Computed values

Formula, Space group, System, Method, Zr displacement from the ideal lattice site [angstrom]
monoclinic HfO2, No. 14, "Zr substitutional on Hf (Zr_Hf), neutral", r²SCAN, 0.01